(11-20) NiFe surface (space group No. 187), 8.8 Å thick
functional: DFT-PBE
mean nearest-neighbor separation: 2.454 Å
separation of the film's two opposite outermost atomic planes: 7.470 Å
minimum interatomic distance: 2.438 Å

YLuO<sub>3</sub> (space group No. 8)
functional: DFT-r2SCAN
average distance from Lu to its 4 nearest neighbors: 2.186 Å

WTaN<sub>2</sub> (space group No. 25)
functional: DFT-r2SCAN
near-Fermi-level density of states (DOS, window half-width ≈ 0.4 eV): 0.381 states/eV per atom

W<sub>3</sub>NbS<sub>8</sub> (space group No. 8)
functional: PBE+D3(BJ)
volume: 17.5 A^3/atom

(0001) alpha-quartz SiO<sub>2</sub> surface, 7.3 Å thick
functional: HSE06@PBE
ionization energy: 9.80 eV
measured: SiO2 (amorphous): ionisation energy 9.4 eV

3R-MoS<sub>2</sub>, ultrathin sheet, 1 layer thick
functional: r²SCAN+rVV10
computed smallest valence-to-conduction band gap at the same k-point: 1.808 eV

Nb<sub>2</sub>SC MAX phase (space group No. 194), neutral Nb-site vacancy, 32-atom host supercell, chemical potentials taken from the elemental phases
functional: DFT-PBEsol
formation enthalpy: 1.98 eV

Ag4AuCuSn6 (space group R-3)
functional: DFT-PBEsol
remark: doubtful: the cell and its end members may not have kept one structure
alloy formation enthalpy from the R-3 parent compounds Au<sub>5</sub>CuSn<sub>6</sub> and Ag<sub>5</sub>CuSn<sub>6</sub>: 1.692 meV/atom

L11 NiCu (space group R-3m), (11-20) surface, 3.8 Å film
functional: DFT-PBEsol
workfunction: 4.23 eV

InGaAlAs3 (space group P3m1)
functional: PET-OMat-S (machine-learned potential)
volume: 25.6 A^3/atom

AlB<sub>5</sub>N<sub>6</sub> (space group No. 8), C substituting for N (site 2 of 6), 1 out of 18
functional: SevenNet-0 (machine-learned potential)
remark: doubtful: it includes the strain energy of another functional's geometry
substitutional energy: 3.79 eV

Ca4AlBi (space group P4mm)
functional: DFT-PBE
remark: doubtful
near-Fermi-level density of states (DOS, window half-width ≈ 0.4 eV): 0.690 states/eV per atom

Co<sub>2</sub>Hf<sub>2</sub>Mg<sub>3</sub>Ba<sub>2</sub> (space group No. 10)
functional: PET-OMat-S (machine-learned potential)
volume: 25.1 A^3/atom

BaPI (space group No. 9)
functional: DFT-PBE
cell parameter a: 10.14 Å
unit-cell parameter b: 5.082 Å
c: 9.662 Å
theoretical density: 4.442 g/cm3
mean nearest-neighbor separation: 2.874 Å
∠(a, c) of the conventional cell: 117.6 °

(110) tetragonal Zr<sub>2</sub>Cu surface, 9.0 Å thick
functional: MACE-MPA-0 (machine-learned potential)
surface formation energy: 1.59 J m-2

SnMgAs<sub>2</sub>, film, in (11-20) orientation,, about 9 Å thick, orientation given in the ordered crystal's axes, with bismuth in place of the outermost arsenic
functional: DFT-HSE06
EA: 4.28 eV

(110) KCs surface (space group No. 123), 12.2 Å thick
functional: DFT-PBE
remark: doubtful
near-Fermi-level density of states (DOS, window half-width ≈ 0.2 eV): 0.860 states/eV per atom

CsCl-type MgPd (space group Pm-3m), (110) surface, 9.0 Å film
functional: LDA (VWN)
remark: doubtful: it includes the strain energy of another functional's geometry
surface formation energy: 1.35 J m-2

(100) Sc<sub>3</sub>Y<sub>2</sub>N<sub>5</sub> surface (space group No. 12), 4.7 Å thick
functional: DFT-PBEsol
surface formation energy: 3.08 J m-2

(010) Al<sub>4</sub>AsSb<sub>3</sub> surface (space group No. 8), 4.3 Å thick
functional: DFT-PBEsol
ionization energy: 5.27 eV

Sn<sub>8</sub>AuPd (space group No. 21)
functional: DFT-PBEsol
near-Fermi-level density of states (DOS, window half-width ≈ 0.2 eV): 0.420 states/eV per atom

Ti<sub>2</sub>La<sub>2</sub>O<sub>7</sub> (space group No. 36), neutral O-site vacancy (site 1 of 7), 44-atom host supercell, chemical potentials taken from the elemental phases
functional: DFT-PBE
remark: doubtful: it includes the strain energy of another functional's geometry
formation enthalpy: 5.27 eV

SnGeS<sub>2</sub>, ultrathin sheet
functional: DFT-PBE
ionization energy: 4.78 eV

W<sub>4</sub>Ta<sub>2</sub>C<sub>5</sub>N (space group No. 8)
functional: rev-vdW-DF2
volume: 10.7 A^3/atom

(100) PbZnCu<sub>2</sub>S<sub>4</sub> surface (space group No. 82), 5.5 Å thick
functional: DFT-PBE
mean nearest-neighbor separation: 2.294 Å
separation of the film's two opposite outermost atomic planes: 4.987 Å
minimum interatomic distance: 2.163 Å

AlGa<sub>5</sub>P<sub>6</sub> (space group No. 1), neutral Cu interstitial, 24-atom host supercell, chemical potentials taken from the elemental phases
functional: PET-OMat-S (machine-learned potential)
formation enthalpy: 1.49 eV

anti-Ruddlesden-Popper Sr<sub>4</sub>Sb<sub>2</sub>O
functional: DFT-HSE06
computed max. energy gap near E<sub>F</sub>: 1.587 eV
computed ε(lowest unoccupied) − ε(highest occupied): 1.587 eV

(110) chalcopyrite AlGaP<sub>2</sub> surface, 3.9 Å thick
functional: DFT-PBE
remark: doubtful: it includes the strain energy of another functional's geometry
surface formation energy: 0.67 J m-2

GaIn<sub>3</sub>Al<sub>2</sub>Te<sub>2</sub>Se<sub>4</sub>, ultrathin sheet
functional: DFT-PBEsol
remark: doubtful
ionization energy: 5.45 eV

LiMnAs (space group P4/nmm), neutral Li-on-As antisite, 24-atom cell
functional: DFT-PBEsol
cell spin magnetic moment: 0.000 μ_B
highest spin magnetic moment among all atomic sites: 3.345 μ_B

NaCrS2 (space group R-3m), Cl substituting for S, under -3% of biaxial strain in the (0001) plane, 1 in 14
functional: DFT-PBEsol
computed max. energy gap near E<sub>F</sub>: 0.514 eV
computed ε(lowest unoccupied) − ε(highest occupied): 0.000 eV

ZrN (space group No. 194), neutral N-site vacancy, N-rich limit, 36-atom supercell
functional: DFT (LDA)
remark: doubtful: it includes the strain energy of another functional's geometry
formation enthalpy: 4.19 eV